{"formula": "ordered LaGa0.25Al0.75", "sg": "Pmm2, #25", "xc": "r2SCAN", "states at the Fermi level per eV per atom of its element (La 5d)": 0.68, "states at the Fermi level per eV per atom of its element (La 4f)": 0.052, "states at the Fermi level per eV per atom of its element (Ga 4s)": 0.013, "states at the Fermi level per eV per atom of its element (Ga 4p)": 0.38, "states at the Fermi level per eV per atom of its element (Al 3p)": 0.35}
{"formula": "Sr2CaPd4Bi3", "sg": "P-4m2", "xc": "r2SCAN+rVV10", "states at the Fermi level per eV per atom of its element (Sr 4d)": 0.38, "states at the Fermi level per eV per atom of its element (Ca 3d)": 0.22, "states at the Fermi level per eV per atom of its element (Pd 4d)": 0.29, "states at the Fermi level per eV per atom of its element (Bi 6s)": 0.044, "states at the Fermi level per eV per atom of its element (Bi 6p)": 0.54}